First-principles data

dissociation of adsorbed cyclo[CCCH₂CH₂CHCHCH₂CH] into cyclo[CCCH₂CH₂CCHCH₂CH]* and H* on Ru(0001)
functional: harmonic transition-state theory on RPBE//rev-vdW-DF2
log10 of the forward rate constant in s⁻¹ at 200 °C: 10.3
log10 of the forward rate constant in s⁻¹ at 300 °C: 10.9
log10 of the forward rate constant in s⁻¹ at 400 °C: 11.2
common logarithm of the rate constant of the back reaction in s⁻¹ per site, at 300 °C and unit coverages: 8.9

elementary step SiH₂Br₂* + * → SiH₂Br* + Br* on tetragonal WSi₂(112) with Si termination
functional: harmonic transition-state theory on r2SCAN+rVV10//rev-vdW-DF2
remark: the same calculation in rev-vdW-DF2 missed its lab check on barriers
log10 of the forward rate constant in s⁻¹ at 200 °C: 10.2
log10 of the forward rate constant in s⁻¹ at 300 °C: 10.5
log10 of the forward rate constant in s⁻¹ at 400 °C: 10.7
common logarithm of the rate constant of the back reaction in s⁻¹ per site, at 300 °C and unit coverages: -2.8
log10 of the probability of reaction per surface impingement from the gas at 300 °C: -2.0

AlClI(a) → AlI(a) + Cl(a) on the Al-terminated (110) face of Al₃Ti
functional: harmonic transition-state theory on RPBE//rev-vdW-DF2
log10 of the forward rate constant in s⁻¹ at 200 °C: 8.7
log10 of the forward rate constant in s⁻¹ at 300 °C: 9.4
log10 of the forward rate constant in s⁻¹ at 400 °C: 9.8
common logarithm of the rate constant of the back reaction in s⁻¹ per site, at 300 °C and unit coverages: 11.8

CCHCHCHCO* → CCHCHCHC* + O* on Rh(111)
functional: harmonic transition-state theory on RPBE//rev-vdW-DF2
log10 of the forward rate constant in s⁻¹ at 200 °C: -1.3
log10 of the forward rate constant in s⁻¹ at 300 °C: 1.2
log10 of the forward rate constant in s⁻¹ at 400 °C: 3.1
common logarithm of the rate constant of the back reaction in s⁻¹ per site, at 300 °C and unit coverages: -1.9

the reaction SiClCH2CHCH2* → CH2CHCH2* + SiCl* on Si-terminated MnP-type RhSi(011) (axes b < a < c)
functional: harmonic transition-state theory on optB88-vdW//rev-vdW-DF2
remark: the same calculation in rev-vdW-DF2 missed its lab check on barriers
log10 of the forward rate constant in s⁻¹ at 200 °C: 7.4
log10 of the forward rate constant in s⁻¹ at 300 °C: 8.6
log10 of the forward rate constant in s⁻¹ at 400 °C: 9.4
common logarithm of the rate constant of the back reaction in s⁻¹ per site, at 300 °C and unit coverages: 9.0

the reaction Ir(chd)* → Ir(cyclo[CH2CHCHCHCHCH])* + H* on Ir(111), chd: 1,3-cyclohexadiene
functional: harmonic transition-state theory on optB88-vdW//rev-vdW-DF2
remark: the same calculation in rev-vdW-DF2 missed its lab check on barriers
log10 of the forward rate constant in s⁻¹ at 200 °C: 8.0
log10 of the forward rate constant in s⁻¹ at 300 °C: 8.8
log10 of the forward rate constant in s⁻¹ at 400 °C: 9.3
common logarithm of the rate constant of the back reaction in s⁻¹ per site, at 300 °C and unit coverages: 7.4

CH₃C(CH)O* dissociation to CH₃CCH* + O* on the CoAl(110) surface exposing both Al and Co
functional: harmonic transition-state theory on RPBE//rev-vdW-DF2
log10 of the forward rate constant in s⁻¹ at 200 °C: 7.9
log10 of the forward rate constant in s⁻¹ at 300 °C: 8.8
log10 of the forward rate constant in s⁻¹ at 400 °C: 9.4
common logarithm of the rate constant of the back reaction in s⁻¹ per site, at 300 °C and unit coverages: 1.2

CH₃N(CH)NH₂* dissociation into CH₃NCH* and NH₂* on Co(0001)
functional: harmonic transition-state theory on rev-vdW-DF2
remark: this method missed its lab check on barriers
log10 of the forward rate constant in s⁻¹ at 200 °C: 9.4
log10 of the forward rate constant in s⁻¹ at 300 °C: 10.1
log10 of the forward rate constant in s⁻¹ at 400 °C: 10.6
common logarithm of the rate constant of the back reaction in s⁻¹ per site, at 300 °C and unit coverages: -4.9

bond scission in adsorbed SiN(CH₃)₂ yielding N(CH₃)₂* + Si* on the Ni/Si termination of NiSi(111)
functional: harmonic transition-state theory on RPBE//rev-vdW-DF2
log10 of the forward rate constant in s⁻¹ at 200 °C: 10.2
log10 of the forward rate constant in s⁻¹ at 300 °C: 10.8
log10 of the forward rate constant in s⁻¹ at 400 °C: 11.2
common logarithm of the rate constant of the back reaction in s⁻¹ per site, at 300 °C and unit coverages: 4.8

CH₃O* dissociation to HCHO* + H* on the TiN(100) surface exposing both N and Ti
functional: harmonic transition-state theory on RPBE//rev-vdW-DF2
log10 of the forward rate constant in s⁻¹ at 200 °C: -8.0
log10 of the forward rate constant in s⁻¹ at 300 °C: -4.6
log10 of the forward rate constant in s⁻¹ at 400 °C: -2.3
common logarithm of the rate constant of the back reaction in s⁻¹ per site, at 300 °C and unit coverages: 7.8

the reaction C2H5* → C2H4* + H* on Al-terminated θ-CuAl2(001) precovered with 10.9 O per nm², 1.46 nm² cell
functional: harmonic transition-state theory on rev-vdW-DF2
remark: this method missed its lab check on clean surfaces' barriers; the surface itself rearranges; an adsorbed state may be short-lived; the layer has a lower arrangement that the search missed; may include a further rebuilding of the surface
log10 of the forward rate constant in s⁻¹ at 200 °C: -0.7
log10 of the forward rate constant in s⁻¹ at 300 °C: 1.6
log10 of the forward rate constant in s⁻¹ at 400 °C: 3.3

splitting of CHCC* into CH* and C2* on the NiSi₂(111) surface with silicon as the outermost layer
functional: harmonic transition-state theory on optB88-vdW//rev-vdW-DF2
remark: the same calculation in rev-vdW-DF2 missed its lab check on barriers; the surface itself rearranges; a much lower path may exist
log10 of the forward rate constant in s⁻¹ at 200 °C: -6.7
log10 of the forward rate constant in s⁻¹ at 300 °C: -3.3
log10 of the forward rate constant in s⁻¹ at 400 °C: -0.9
common logarithm of the rate constant of the back reaction in s⁻¹ per site, at 300 °C and unit coverages: 4.6